Calculated properties

According to B2GP-PLYP-D3(BJ)//ωB97X-D3(BJ), the gas-phase dissociative electron attachment e⁻ + InMe2(GeH3) → InMe(GeH3)⁻ + CH3 (remark: not checked against measurements) has a thermodynamic energy threshold E_thr at 0 K of 0.84 eV.
At the ωB97M-V//ωB97X-D3(BJ) level, the polar dissociation of an isolated SiHCl₃ molecule to SiCl₃⁺ and H⁻ by electron impact (remark: not checked against measurements) shows a thermodynamic energy threshold E_thr at 0 K of 10.92 eV.
According to ωB97M-V//ωB97X-D3(BJ), the gas-phase dissociative ionization e⁻ + cyclohexene → C6H9 (SMILES [CH]1C=CCCC1) + H⁺ + 2 e⁻ has a thermodynamic energy threshold E_thr at 0 K of 16.98 eV.
At the PBE0-D3(BJ)//ωB97X-D3(BJ) level, the dissociative attachment of a free electron to MoOBr₃ (gas phase, products MoBr₃⁻ and O) (remark: not checked against measurements) shows a thermodynamic energy threshold E_thr at 0 K of 3.24 eV.
According to ωB97M-V//ωB97X-D3(BJ), the gas-phase dissociative electron attachment e⁻ + CrO2H(OiPr) → CrO2H⁻ + OiPr (remark: not checked against measurements; the double hybrid and the other functionals disagree) has a thermodynamic energy threshold E_thr at 0 K of 0.32 eV.
At the B2GP-PLYP-D3(BJ)//ωB97X-D3(BJ) level, the polar dissociation of an isolated GeF(OH) molecule to Ge(OH)⁺ and F⁻ by electron impact (remark: not checked against measurements) shows a thermodynamic energy threshold E_thr at 0 K of 9.12 eV.
At the ωB97M-V//ωB97X-D3(BJ) level, the polar dissociation of an isolated SCl₂ molecule to SCl⁺ and Cl⁻ by electron impact (remark: not checked against measurements) shows a thermodynamic energy threshold E_thr at 0 K of 8.62 eV.
According to ωB97M-V//ωB97X-D3(BJ), the In(OH)₂ + H⁻ channel of DEA to gaseous InH(OH)₂ (remark: not checked against measurements) has a thermodynamic energy threshold E_thr at 0 K of 2.17 eV.
According to r²SCAN-D4//ωB97X-D3(BJ), the dissociative (e,2e) reaction of gas-phase MnBr(CO)₄ leading to neutral Mn(CO)₄ and the Br⁺ ion (remark: not checked against measurements; a ground state's spin is unsure) has a thermodynamic energy threshold E_thr at 0 K of 15.15 eV.
At the r²SCAN-D4//ωB97X-D3(BJ) level, the gas-phase ion-pair formation e⁻ + ZrCpCl2 → ZrCl2⁺ + Cp⁻ + e⁻ (remark: not checked against measurements) shows a thermodynamic energy threshold E_thr at 0 K of 10.09 eV.
According to B2GP-PLYP-D3(BJ)//ωB97X-D3(BJ), the gas-phase dissociative electron attachment e⁻ + ZrCl4(py) → ZrCl3(py)⁻ (rearranged) + Cl (py: pyridine) (remark: not checked against measurements) has a thermodynamic energy threshold E_thr at 0 K of 2.49 eV.
At the PBE0-D3(BJ)//ωB97X-D3(BJ) level, the gas-phase dissociative electron attachment e⁻ + In(SiMe3)Cl2 → In(SiMe3)Cl⁻ + Cl (remark: not checked against measurements) shows a thermodynamic energy threshold E_thr at 0 K of 2.08 eV.
According to ωB97M-V//ωB97X-D3(BJ), the gas-phase ion-pair formation e⁻ + Me2S2 → CH3SSCH2⁺ (rearranged) + H⁻ + e⁻ (parent molecule: dimethyl disulfide) (remark: not checked against measurements) has a thermodynamic energy threshold E_thr at 0 K of 10.04 eV.
According to PBE0-D3(BJ)//ωB97X-D3(BJ), the gas-phase dissociative ionization e⁻ + NtBu → (CH3)2CN + CH3⁺ + 2 e⁻ (parent molecule: tert-butylnitrene) (remark: not checked against measurements) has a thermodynamic energy threshold E_thr at 0 K of 10.79 eV.
At the r²SCAN-D4//ωB97X-D3(BJ) level, the gas-phase ion-pair formation e⁻ + MoMeF3 → MoF3⁻ + CH3⁺ + e⁻ (remark: not checked against measurements; a ground state's spin is unsure) shows a thermodynamic energy threshold E_thr at 0 K of 11.24 eV.
At the B2GP-PLYP-D3(BJ)//ωB97X-D3(BJ) level, dissociative electron attachment to gas-phase (SiCl₃)₂O forming SiCl₃⁻ and SiCl₃O (parent molecule: hexachlorodisiloxane) (remark: not checked against measurements) shows a thermodynamic energy threshold E_thr at 0 K of 3.12 eV.